First-principles data

Ti3Ni4Bi2Sb2 (I-42m) | r2SCAN meta-GGA | NN Ni–Sb separation: 2.50 Å | NN Ti–Ni separation: 2.51 Å | NN Ni–Bi separation: 2.63 Å
Ba2GeF8 (C2/m) | r2SCAN meta-GGA | density of states effective mass for electrons: 0.64 m₀ | 300 K effective density of conduction-band states NC: 1.3e+19 per cm³ | energy separation between the two lowest conduction bands: 1.49 eV | hole mass: 7.1 m₀ | effective hole mass for density of states calculations: 17 m₀ | hole effective density of states (Nv) at 300 K: 1.7e+21 per cm³
6R-CaSi2 | r2SCAN meta-GGA (remark: metallic, and in good metals electrons carry most of the heat) | Wiedemann–Franz estimate of κe at T = 300 K: 27 W/mK | K/G: 1.52 | longitudinal sound velocity: 7.16 km s⁻¹ | shear wave velocity: 4.24 km s⁻¹ | mean sound velocity vm: 4.70 km s⁻¹ | Debye temperature: 500 K | κph,min: 1.1 W/mK
Rb3Sr(BO3)2 (P-3m1) | r2SCAN meta-GGA | average volume per atom: 17.7 Å³ per atom
CrIr2Zn2 (I4/mmm) | r2SCAN meta-GGA | density of states at the Fermi level: 0.31 per eV per atom
LiTi3N4 (Cmmm) | r2SCAN meta-GGA | titanium 3d density of states at the Fermi energy per eV per titanium atom: 0.38 | nitrogen 2p density of states at the Fermi energy per eV per nitrogen atom: 0.064
Cd2P2O7·2H2O (P-1) | HSE06 hybrid DFT | theoretical Eg: 5.29 eV
Mn6AlGe (P4/mmm) | r2SCAN meta-GGA | size of the Ge NMR quadrupolar coupling CQ: 12.4 MHz | highest zero-field quadrupole resonance frequency of the Ge nuclei: 2.04 MHz
Li3BaReN3 (R-3) | r2SCAN meta-GGA | theoretical Eg^dir: 1.13 eV | theoretical E_gap with SO coupling: 0.92 eV
BiCuTe2 (Pnma) | r2SCAN+rVV10 | NN Cu–Te separation: 2.55 Å | NN Bi–Te separation: 2.91 Å
Ca2FeIr4Si3 (P-4m2) | r2SCAN meta-GGA | E_form: -0.85 eV/atom
KMoF6 (Immm) | r2SCAN+U | Vzz(K): -0.65 ×10²¹ V/m² | K-site field-gradient asymmetry parameter: 0.33 | size of the K NMR quadrupolar coupling CQ: 0.942 MHz | highest zero-field quadrupole resonance frequency of the K nuclei: 0.479 MHz | Vzz(Mo): 17.5 ×10²¹ V/m² | Mo-site field-gradient asymmetry parameter: 0.06
Ba(H2PO4)2 (Pccn) | r2SCAN meta-GGA | density of states effective mass for electrons: 0.51 m₀ | 300 K effective density of conduction-band states NC: 9.1e+18 per cm³ | energy separation between the two lowest conduction bands: 1.18 eV | hole mass: 6.0 m₀ | effective hole mass for density of states calculations: 6.1 m₀ | hole effective density of states (Nv) at 300 K: 3.8e+20 per cm³
LuMn2Si2 (I4/mmm) | r2SCAN meta-GGA | lutetium 5d density of states at the Fermi energy per eV per lutetium atom: 0.29 | lutetium 4f density of states at the Fermi energy per eV per lutetium atom: 0.003 | manganese 3d density of states at the Fermi energy per eV per manganese atom: 0.59 | silicon 3p density of states at the Fermi energy per eV per silicon atom: 0.10
LiTaIrGa (F-43m) | r2SCAN meta-GGA | NN Li–Ga separation: 2.65 Å | NN Li–Ta separation: 2.65 Å | NN Ta–Ir separation: 2.65 Å
Ni3Sb (Pmmn) | r2SCAN meta-GGA | interband ε2 at 0.5 eV: 40 | interband ε2 at 0.75 eV: 29 | interband ε2 at 1 eV: 24 | interband ε2 at 1.25 eV: 22 | interband ε2 at 1.5 eV: 20 | interband ε2 at 2 eV: 13
Zn3SeS2 (Cc) | r2SCAN meta-GGA | mean net atomic charge of Zn from Bader analysis: 0.92 e | mean net atomic charge of Se from Bader analysis: -0.84 e | mean net atomic charge of S from Bader analysis: -0.96 e
BiPdSbO6 (P312) | r2SCAN meta-GGA | mean net atomic charge of Bi from Bader analysis: 2.13 e | mean net atomic charge of Pd from Bader analysis: 1.53 e | mean net atomic charge of Sb from Bader analysis: 3.02 e | mean net atomic charge of O from Bader analysis: -1.11 e
CsH2PO3Se (Cm) | r2SCAN+SOC | valence-band spin-splitting energy: 0.00 meV | conduction-band spin splitting Δc: 0.00 meV
Cu6GeMoS8 (F-43m) | r2SCAN meta-GGA | Vzz(Cu): -4.77 ×10²¹ V/m² | Cu-site field-gradient asymmetry parameter: 0.50 | size of the Cu NMR quadrupolar coupling CQ: 25.4 MHz | highest zero-field quadrupole resonance frequency of the Cu nuclei: 13.2 MHz | Vzz(Ge): 0.00 ×10²¹ V/m² | Vzz(Mo): 0.00 ×10²¹ V/m²
Ba4Nb2TcO12 (R3m) | HSE06 hybrid DFT | theoretical Eg: 1.54 eV
Sc5Mg (P4/mmm) | r2SCAN meta-GGA | net spin moment: 0.28 Bohr magnetons per atom
CsNdSnS4 (P2_1/m) | r2SCAN+rVV10 | me*: 0.82 m₀
ScNi4Al8 (I4/mmm) | r2SCAN meta-GGA | incompressibility: 139 GPa